DFT results

compound, space group, case, method, remark, result
Ti2AlC, R-3m, -0.5% biaxial strain in the (11-20) plane, PBEsol+DMFT, -, largest screened d-shell local moment in the paramagnetic phase 0.047 Bohr magnetons; max. d-shell μ_inst 1.552 Bohr magnetons; mass enhancement m*/m 1.098
3R-NbS2, R3m, +2.25% shear strain between [11-20] and [1-100], PBEsol+DMFT, -, largest screened d-shell local moment in the paramagnetic phase 0.251 Bohr magnetons; max. d-shell μ_inst 1.691 Bohr magnetons; mass enhancement m*/m 1.180
cubic RhPb2, Fm-3m, -, PBEsol+DMFT, -, largest screened d-shell local moment in the paramagnetic phase 0.028 Bohr magnetons; max. d-shell μ_inst 1.130 Bohr magnetons; mass enhancement m*/m 1.062
K2CrH5, P4/mmm, -, PBEsol+DMFT, -, largest screened d-shell local moment in the paramagnetic phase 3.322 Bohr magnetons; max. d-shell μ_inst 3.494 Bohr magnetons
tetragonal Nb2Al, I4/mmm, -, PBEsol+DMFT, -, largest screened d-shell local moment in the paramagnetic phase 0.155 Bohr magnetons; max. d-shell μ_inst 1.749 Bohr magnetons; mass enhancement m*/m 1.121
rhombohedral Ti2GeN, R-3m, -, PBEsol+DMFT, -, largest screened d-shell local moment in the paramagnetic phase 0.139 Bohr magnetons; max. d-shell μ_inst 1.559 Bohr magnetons; mass enhancement m*/m 1.198
CoCu8, I4/mmm, -, PBEsol+DMFT, -, largest screened d-shell local moment in the paramagnetic phase 1.250 Bohr magnetons; max. d-shell μ_inst 1.677 Bohr magnetons; mass enhancement m*/m 3.142
rhombohedral PdGaO2, R-3m, -, PBEsol+DMFT, -, largest screened d-shell local moment in the paramagnetic phase 0.078 Bohr magnetons; max. d-shell μ_inst 0.883 Bohr magnetons; mass enhancement m*/m 1.280
cubic Mn3ZnC, Pm-3m, "+2.4% biaxial strain in the (110) plane, other dimensions held", PBEsol+DMFT, -, largest screened d-shell local moment in the paramagnetic phase 3.015 Bohr magnetons; max. d-shell μ_inst 3.296 Bohr magnetons
tetragonal FeCd2Ag, P4/mmm, "+3% biaxial strain in the (001) plane, other dimensions held", PBEsol+DMFT, -, largest screened d-shell local moment in the paramagnetic phase 2.393 Bohr magnetons; max. d-shell μ_inst 2.594 Bohr magnetons
tetragonal Ba4Mn4Sn3Ge, I4mm, -, PBEsol+DMFT, not the ground state, largest screened d-shell local moment in the paramagnetic phase 3.558 Bohr magnetons; max. d-shell μ_inst 3.685 Bohr magnetons
monoclinic CrAuSe4, P2/m, -, PBEsol+DMFT, -, largest screened d-shell local moment in the paramagnetic phase 3.251 Bohr magnetons; max. d-shell μ_inst 3.471 Bohr magnetons
NiAs-type RhBi, P63/mmc, -, PBEsol+DMFT, -, largest screened d-shell local moment in the paramagnetic phase 0.054 Bohr magnetons; max. d-shell μ_inst 1.139 Bohr magnetons; mass enhancement m*/m 1.092
L21 Co2MnGa, -, -, PBEsol+DMFT, -, largest screened d-shell local moment in the paramagnetic phase 3.291 Bohr magnetons; max. d-shell μ_inst 3.503 Bohr magnetons
orthorhombic Ta2NbN3, Amm2, -, PBEsol+DMFT, -, largest screened d-shell local moment in the paramagnetic phase 0.000 Bohr magnetons; max. d-shell μ_inst 1.569 Bohr magnetons; mass enhancement m*/m 1.030
ZrTi2Te6, P-31m, -, PBEsol+DMFT, -, largest screened d-shell local moment in the paramagnetic phase 0.125 Bohr magnetons; max. d-shell μ_inst 1.528 Bohr magnetons; mass enhancement m*/m 1.123
rhombohedral Ti3Te5Se, R3, -, PBEsol+DMFT, -, largest screened d-shell local moment in the paramagnetic phase 0.107 Bohr magnetons; max. d-shell μ_inst 1.528 Bohr magnetons; mass enhancement m*/m 1.158
orthorhombic MnTe, Cmc21, -2.4% biaxial strain in the (100) plane, PBEsol+DMFT, -, largest screened d-shell local moment in the paramagnetic phase 4.742 Bohr magnetons; max. d-shell μ_inst 4.769 Bohr magnetons
tetragonal YFeC, P4/nmm, -, PBEsol+DMFT, -, largest screened d-shell local moment in the paramagnetic phase 0.257 Bohr magnetons; max. d-shell μ_inst 1.714 Bohr magnetons; mass enhancement m*/m 1.234
trigonal MoSi4C5, P3m1, -, PBEsol+DMFT, -, largest screened d-shell local moment in the paramagnetic phase 0.145 Bohr magnetons; max. d-shell μ_inst 1.753 Bohr magnetons; mass enhancement m*/m 1.127
MgCo2Al3, P4/mmm, on the lattice of MgRu2Al3, PBEsol+DMFT, -, largest screened d-shell local moment in the paramagnetic phase 0.365 Bohr magnetons; max. d-shell μ_inst 1.374 Bohr magnetons; mass enhancement m*/m 1.703
trigonal TiSi2C3, P3m1, -0.5% biaxial strain in the (10-10) plane, PBEsol+DMFT, -, largest screened d-shell local moment in the paramagnetic phase 0.000 Bohr magnetons; max. d-shell μ_inst 1.464 Bohr magnetons
tetragonal LaNi2In2B, P4/mmm, -, PBEsol+DMFT, -, largest screened d-shell local moment in the paramagnetic phase 0.056 Bohr magnetons; max. d-shell μ_inst 1.011 Bohr magnetons; mass enhancement m*/m 1.121
tetragonal Mo2WAl, P4/mmm, -, PBEsol+DMFT, -, largest screened d-shell local moment in the paramagnetic phase 0.144 Bohr magnetons; max. d-shell μ_inst 1.753 Bohr magnetons; mass enhancement m*/m 1.119
tetragonal ScTiPtGa, P4mm, -, PBEsol+DMFT, -, largest screened d-shell local moment in the paramagnetic phase 0.241 Bohr magnetons; max. d-shell μ_inst 1.643 Bohr magnetons; mass enhancement m*/m 1.137
Sc2TiGa, P4/mmm, on the lattice of Sc2HfGa, PBEsol+DMFT, -, largest screened d-shell local moment in the paramagnetic phase 0.354 Bohr magnetons; max. d-shell μ_inst 1.725 Bohr magnetons; mass enhancement m*/m 1.152
SrCuO6I, P312, -, PBEsol+DMFT, -, largest screened d-shell local moment in the paramagnetic phase 1.566 Bohr magnetons; max. d-shell μ_inst 1.659 Bohr magnetons
monoclinic VF2Cl2, P2/c, at 4.5 GPa, PBEsol+DMFT, -, largest screened d-shell local moment in the paramagnetic phase 1.030 Bohr magnetons; max. d-shell μ_inst 1.588 Bohr magnetons; mass enhancement m*/m 4.769
trigonal Ni2Ga2Sn, P-3m1, -, PBEsol+DMFT, -, largest screened d-shell local moment in the paramagnetic phase 0.020 Bohr magnetons; max. d-shell μ_inst 0.953 Bohr magnetons; mass enhancement m*/m 1.123
Heusler TiNi2In, -, -, PBEsol+DMFT, -, largest screened d-shell local moment in the paramagnetic phase 0.147 Bohr magnetons; max. d-shell μ_inst 1.617 Bohr magnetons; mass enhancement m*/m 1.341
trigonal Cr6O, P-31m, -, PBEsol+DMFT, -, largest screened d-shell local moment in the paramagnetic phase 0.454 Bohr magnetons; max. d-shell μ_inst 2.127 Bohr magnetons; mass enhancement m*/m 1.543
cubic Co8N, Fm-3m, +3% shear strain between [001] and [110], PBEsol+DMFT, -, largest screened d-shell local moment in the paramagnetic phase 1.274 Bohr magnetons; max. d-shell μ_inst 1.776 Bohr magnetons; mass enhancement m*/m 2.539